DFT results

NiPtGe (F-43m) by RPA@r2SCAN => formation energy per atom -0.26 eV atom⁻¹
Zr3S4Se2 (P3m1) by rev-vdW-DF2 (remark: doubtful: it includes the strain energy of another functional's geometry) => formation energy per atom -1.59 eV atom⁻¹
Rb2Zn2OS2 (C2/m) by r²SCAN => formation energy per atom -1.35 eV atom⁻¹
AuIn (I41/amd) by DFT-LDA => formation energy per atom -0.11 eV atom⁻¹ [experiment: AuIn (phase not stated): formation enthalpy -0.234 eV/atom (298.15 K)]
NiPtH6 (R-3) by SevenNet-l3i5 (machine-learned potential) => formation energy per atom 0.20 eV atom⁻¹
MgAg2HfTe4 (I-42m) by GGA-PBEsol => formation energy per atom -0.37 eV atom⁻¹
In5GaAs2Sb4 (C2) by r²SCAN => formation energy per atom -0.27 eV atom⁻¹
Ba2ZrSnO6 (I4/m) by r²SCAN => formation energy per atom -3.12 eV atom⁻¹
CaCdC4N4S4 (C2) by rev-vdW-DF2 (remark: doubtful: it includes the strain energy of another functional's geometry) => formation energy per atom -0.19 eV atom⁻¹
BaCaRh2Ge2 (P4mm) by DFT-LDA => formation energy per atom -0.74 eV atom⁻¹
TiTaMo4 (Cmmm) by r2SCAN+SOC => formation energy per atom -0.18 eV atom⁻¹
Mo3N (R-3c) by GGA-PBEsol => formation energy per atom -0.30 eV atom⁻¹
VMo3N4 (P-6m2) by GGA-PBEsol => formation energy per atom -0.79 eV atom⁻¹
TiNbCoAl5 (P4/mmm) by GGA-PBEsol => formation energy per atom -0.28 eV atom⁻¹
In4AlN5 (I-4m2) by DFT-LDA (remark: doubtful: it includes the strain energy of another functional's geometry) => formation energy per atom -0.62 eV atom⁻¹
MoIr2Ga (P4/mmm) by WC (remark: doubtful: it includes the strain energy of another functional's geometry) => formation energy per atom -0.39 eV atom⁻¹
BaLa2Ir (R3m) by vdW-DF-cx => formation energy per atom -0.33 eV atom⁻¹
CuPt-type InGaP2 by DFT-LDA => formation energy per atom -0.28 eV atom⁻¹
HfNiCuIn (F-43m) by MS0 => formation energy per atom -0.36 eV atom⁻¹
CoAl2 (Fm-3m) by optB88-vdW => formation energy per atom -0.38 eV atom⁻¹
YGaF6 (Fm-3m) by r²SCAN => formation energy per atom -3.66 eV atom⁻¹
La2IrTe (R-3m) by DFT-LDA (remark: doubtful: it includes the strain energy of another functional's geometry) => formation energy per atom -1.11 eV atom⁻¹
Sr3S2Se (P-3m1) by AM05 (remark: doubtful: it includes the strain energy of another functional's geometry) => formation energy per atom -2.24 eV atom⁻¹
B5P3AsSb (R3m) by HSE => formation energy per atom -0.15 eV atom⁻¹